First-principles data

1. monoclinic zirconia (space group P2₁/c), S at the O position, substitutional on Wyckoff letter e (multiplicity 4), CN(Zr) = 3, CN(O) = 1, overall mean neighbour distance 2.21 Å: DD-RSH-CAM transition level (4+/2+) above Ev 2.28 eV, transition level (4+/2+) below Ec 4.01 eV, transition level (2+/0) above Ev 2.86 eV, transition level (2+/0) below Ec 3.43 eV, transition level (0/2−) above Ev 5.90 eV, transition level (0/2−) below Ec 0.38 eV
2. wurtzite ZnO (space group P63mc), K on Zn's site, in its lowest form at each charge: DD-r2SCAN (remark: not checked against measurements) acceptor level (0/1−) above Ev 0.86 eV, pressure coefficient of the energy separation from the VBM up to the (0/-1) level -15 meV/GPa, pressure coefficient of EC − ε(0/-1) 31 meV/GPa
3. hexagonal molybdenum ditelluride, Si at the Mo position: HSE06 (remark: a charge may not be stable) double acceptor level (1−/2−) above Ev 1.13 eV, double acceptor level (1−/2−) below Ec 0.08 eV
4. zinc-blende SiGe (space group F-43m), Ru on Si's site, an ordered alloy, in its lowest form at each charge: r2SCAN (remark: the same atoms are lower as another defect; one charge would lose its carrier to a band; not checked against measurements) acceptor level (0/1−) above Ev 0.92 eV, pressure coefficient of the energy separation from the VBM up to the (0/-1) level 4 meV/GPa, pressure coefficient of EC − ε(0/-1) -21 meV/GPa